Calculated properties

Compound & Symmetry & Method & Result \\
\hline
alpha-CdO$_{4}$S & - & r2SCAN shifted to the HSE06 gap & lowest photon energy with direct absorption coefficient α$_{dir}$ ≥ 1 μm⁻¹ 6.66 eV; calculated absorption threshold measured from the band-gap energy 1.40 eV; lowest photon energy with direct absorption coefficient α$_{dir}$ ≥ 10 μm⁻¹ 7.18 eV; direct absorption coefficient at 589 nm 0.00 per μm; ideal PCE at 0.5 μm absorber thickness (direct transitions only) 0.0 % \\
Ge$_{4}$La$_{12}$S$_{28}$Sn & P1 & r²SCAN & calculated energy gap 1.80 eV \\
SbZr$_{2}$ & I4/mmm & r²SCAN & worst-axis ρ$_{0λ}$ 31.2 ×10⁻¹⁶ Ω m² \\
In$_{2}$Mg$_{6}$Zn & P4$_{2}$/mnm & r²SCAN & ε′(633 nm) -34; dielectric loss factor ε″ at 633 nm wavelength 17 \\
GeO$_{4}$Th & I4$_{1}$/a & r²SCAN & NN Ge–O separation 1.77 angstrom; NN Th–O separation 2.39 angstrom \\
IrLa$_{8}$Rh$_{3}$ & Cm & r²SCAN & PDOS(E$_{F}$) of lanthanum 5d orbitals per eV per atom of La 0.99; PDOS(E$_{F}$) of lanthanum 4f orbitals per eV per atom of La 0.087; PDOS(E$_{F}$) of rhodium 4d orbitals per eV per atom of Rh 0.15; PDOS(E$_{F}$) of iridium 5d orbitals per eV per atom of Ir 0.14 \\
CInTa$_{3}$ & Cmcm & r²SCAN & worst-axis ρ$_{0λ}$ 24.2 ×10⁻¹⁶ Ω m² \\
C$_{3}$Ti$_{4}$ & R$\bar{3}$m & r²SCAN & NN Ti–C separation 2.07 angstrom \\
MnSiZr & Pnma & r²SCAN & elastic stiffness constant C$_{11}$ 255 GPa; elastic stiffness constant C$_{12}$ 92.9 GPa; elastic stiffness constant C$_{13}$ 46.9 GPa; elastic stiffness constant C$_{22}$ 225 GPa; elastic stiffness constant C$_{23}$ 75.8 GPa; elastic stiffness constant C$_{33}$ 238 GPa \\
Ac$_{2}$HNTe & I$\bar{4}$m2 & r2SCAN shifted to the HSE06 gap+SOC & ordinary refractive index at 589 nm 2.87; refractive index n$_{c}$ at 589 nm 2.86 \\
Rh$_{5}$ScTi$_{4}$ & P4/mmm & r²SCAN & NN Ti–Rh separation 2.62 angstrom; NN Sc–Rh separation 2.86 angstrom \\
Au$_{7}$Sr$_{2}$Zn$_{12}$ & P$\bar{6}$ & r²SCAN & NN Au–Zn separation 2.56 angstrom; NN Sr–Au separation 3.27 angstrom; NN Sr–Zn separation 3.28 angstrom \\